compound & symmetry & system & method & computed smallest direct gap [eV] \\
\hline
Na$_2$H$_2$SbBr & Pm & on the lattice of Na2H2SbCl & PBE0@PBE & 2.057 \\